First-principles data

PBEsol predicts that the band of the rock of CH3 bonded to O (6 modes per cell) at the reacting site after the step O-H* + Si(nPr)(OMe)3 → O-Si(OMe)3* + C3H8 on a-SiO2 surface at a coverage of 4.1 OH/nm² (1.5 nm² surface cell) (remark: such values missed their lab check in r2SCAN+rVV10; one small patch, and a learned potential made the glass; the product may have lower forms) has a harmonic wavenumber (intensity-weighted mean) of 1161 cm-1.